We ran r2SCAN+rVV10 on the band of the C-C stretch of CH3 bonded to C (mixed with the N-C stretch of CH3 bonded to N; the higher in wavenumber of 2 such; 3 modes per cell) at the reacting site after the step O-H* + Hf(NEtMe)4 → O-Hf(NEtMe)3* + HNEtMe on (101)-oriented alpha-cristobalite SiO2 with 4.9 Q3 Si-OH surface sites per nm² (in-plane cell area of 1.6 nm²) (remark: the product may have lower forms) and found that its mean bond length ⟨r⟩ of the stretching bonds is 1.521 angstrom, its bond-parallel Cartesian force constant k_∥ between the two bonded atoms is 18.3 eV/Å² and its relative contribution of the named vibration to the band is 30 %.